First-principles data

crystal & symmetry & system & method & remark & result \\
\hline
Co2Al5 & P63/mmc & - & MS0 & - & density of states within about 0.4 eV of the Fermi level 0.253 states/eV per atom \\
MnFe2Co3Ni6 & P2/m & neutral iron on the cobalt site (next to 4 Co, 2 Fe, 2 Mn and 4 Ni), 24-atom cell & DFT-HSE06 & doubtful: the run may have ended in a false, metastable or unconverged electronic or spin state & density of states within about 0.4 eV of the Fermi level 0.229 states/eV per atom; spin polarisation near the Fermi level -12.91 %; net spin moment of the cell 41.25 μB \\
Pt3TeS3Se2 & P3m1 & O substituting for S (site 1 of 3), 1 in 12 & GFN1-xTB (tight binding) & - & density of states within about 0.4 eV of the Fermi level 0.223 states/eV per atom \\
Mg2Au9Ag & P4/mmm & neutral silver self-interstitial, 48-atom cell & DFT-r2SCAN & - & density of states within about 0.4 eV of the Fermi level 0.277 states/eV per atom \\
A15 Ta3Au & Pm-3n & - & r2SCAN+SOC & - & density of states within about 0.4 eV of the Fermi level 1.031 states/eV per atom \\
Sc4C2Bi & R-3m & substitutional cadmium impurity at the bismuth site, 1 in 4 & DFT-PBEsol & - & density of states within about 0.4 eV of the Fermi level 0.651 states/eV per atom \\
alpha-Ta2C & - & substitutional chlorine impurity at the carbon site, 11.1% Cl & DFT-r2SCAN & - & density of states within about 0.4 eV of the Fermi level 0.361 states/eV per atom \\
NiAl & P-3m1 & neutral aluminum on the nickel site (next to 3 Al and 9 Ni), 54-atom cell & TASK & - & density of states within about 0.4 eV of the Fermi level 0.768 states/eV per atom; spin polarisation near the Fermi level -45.85 %; largest spin moment on one atom 0.751 μB \\
SrCaPd4In2 & P-6m2 & neutral palladium vacancy (11-fold site), 32-atom cell & r2SCAN+SOC & - & density of states within about 0.4 eV of the Fermi level 0.449 states/eV per atom \\
IrRh2Pt & P4/mmm & Mn substituting for Rh, 1 in 16 & DFT-PBEsol & - & density of states within about 0.4 eV of the Fermi level 1.171 states/eV per atom; spin polarisation near the Fermi level 1.71 %; largest spin moment on one atom 2.911 μB \\
Pd2AuZn3 & P4/mmm & neutral zinc on the palladium site, 24-atom cell & DFT (LDA) & - & density of states within about 0.4 eV of the Fermi level 0.323 states/eV per atom \\
AlSi2O6 & C222 & neutral aluminum vacancy, 36-atom cell & DFT-PBEsol & - & density of states within about 0.4 eV of the Fermi level 0.735 states/eV per atom \\
NbCo9Al2 & P4/mmm & neutral Nb-on-Al antisite, 48-atom cell & DFT-r2SCAN & - & density of states within about 0.4 eV of the Fermi level 0.800 states/eV per atom; spin polarisation near the Fermi level -69.88 %; net spin moment of the cell 38.21 μB; largest spin moment on one atom 1.602 μB \\
Sr4Pt3P & Pmm2 & substitutional lanthanum impurity at the strontium site (next to 4 P and 3 Pt), 1 in 16 & DFT-HSE06 & - & density of states within about 0.4 eV of the Fermi level 0.275 states/eV per atom \\
WVS2Se2 & P1 & substitutional bismuth impurity at the sulfur site (site 4 of 4), 1 in 8 & HSE06+D3(BJ) & doubtful: the cells may differ in a second way, such as a distortion that only some of them made, so their differences needn't come from the stated change & density of states within about 0.4 eV of the Fermi level 0.254 states/eV per atom \\
Sc8Bi3AsTe4 & R-3m & neutral bismuth on the tellurium site (site 2 of 2), 32-atom cell & DFT-r2SCAN & - & density of states within about 0.4 eV of the Fermi level 0.504 states/eV per atom \\